First-principles data

1. monoclinic Ga2O3, silicon–carbon defect pair (Si_Ga–C_O), most favourable atomic arrangement for each defect charge: DD-r2SCAN (remark: the pair may not be bound; not checked against measurements) E(+/0) - E_VBM 3.50 eV, pressure coefficient of ε(+1/0) − EV -2 meV/GPa, pressure dependence of the (+1/0) level depth below EC, d(EC − ET)/dP 47 meV/GPa
2. gaseous HfCl(OEt), name: chloro(ethoxo)hafnium: binary-encounter-Bethe (BEB) theory on Hartree-Fock orbitals with an ωB97M-V threshold (remark: not checked against measurements; Hartree-Fock's electronic state may differ from DFT's; the spin-orbit correction may lower a closed shell slightly too much) electron collisional ionisation rate coefficient in a Maxwellian plasma with kT_e = 2 eV 1.1e-15 m³/s, electron collisional ionisation rate coefficient in a Maxwellian plasma with kT_e = 3 eV 5.6e-15 m³/s, electron collisional ionisation rate coefficient in a Maxwellian plasma with kT_e = 5 eV 2.7e-14 m³/s, electron collisional ionisation rate coefficient in a Maxwellian plasma with kT_e = 10 eV 1.2e-13 m³/s